Computed values

crystal	case	theory	remark	result
SiCl4 adsorbed on Si-terminated MnP-type RhSi(011) (axes b < a < c) precovered with 3.8 CH2CHCH2 per nm²	1.58 nm² cell	rev-vdW-DF2	the layer rearranges into a lower form than its reference	r_max(Cl–Si), adsorbate-internal bonds 2.04 angstrom
SiHCl3 adsorbed on Si-terminated tetragonal MoSi2(112) precovered with 16.9 Si per nm²	1.24 nm² cell	rev-vdW-DF2	the surface itself rearranges; the layer rearranges into a lower form than its reference; the layer has a lower arrangement that the search missed	r_max(Cl–Si), adsorbate-internal bonds 2.05 angstrom; Si–H bond distance in the adsorbate 1.48 angstrom